Calculated properties

Calculations on a Ga atom (bonded to 4 O; 3.25 Å from the defect) at an O vacancy (charge +2; the missing O was bonded to 2 In and 1 Zn; nearest metals Zn at 2.0 Å, In at 2.0 Å, In at 2.6 Å, Ga at 3.1 Å and Ga at 3.2 Å) in amorphous InGaZnO4 generated with a cooling rate of 270 K/ps with r²SCAN (remark: such values missed their lab check; a learned potential made the glass) yield a ⁷¹Ga quadrupolar coupling constant C_Q of 21.5 MHz and an electric-field-gradient (EFG) asymmetry η of 0.69.